Simulation summary

HSE06 with spin–orbit coupling run on BeCN2 (space group I-42d), holes finished: thermopower S with 1e+18 carriers/cm³ at 900 K = 814 μV/K, thermopower S with 1e+19 carriers/cm³ at 900 K = 616 μV/K, thermopower S with 1e+20 carriers/cm³ at 900 K = 418 μV/K, thermopower S with 1e+21 carriers/cm³ at 900 K = 223 μV/K
HSE06 with spin–orbit coupling run on AgTaS3 (space group No. 63), mobile holes (h⁺) finished: thermopower S with 1e+18 carriers/cm³ at 900 K = 92 μV/K, thermopower S with 1e+19 carriers/cm³ at 900 K = 279 μV/K, thermopower S with 1e+20 carriers/cm³ at 900 K = 180 μV/K, thermopower S with 1e+21 carriers/cm³ at 900 K = 70 μV/K
DFT (r2SCAN) run on beta-BaB2O4 finished: electron Fröhlich parameter αe = 3.35, e⁻ polaron binding energy = 152 meV, polaron-renormalized electron effective mass = 1.1 mₑ, Fröhlich electron-phonon coupling parameter for holes = 10.8, mean polar LO phonon energy = 43 meV
DFT (r2SCAN) run on BiSc3S6 (space group P21/m), at 300 K finished: a-axis κph within one 100 nm crystallite = 0.84 W/(m·K), grain-interior phonon thermal conductivity parallel to b at 100 nm grain size = 2.2 W/(m·K), grain-interior phonon thermal conductivity parallel to c at 100 nm grain size = 1.2 W/(m·K)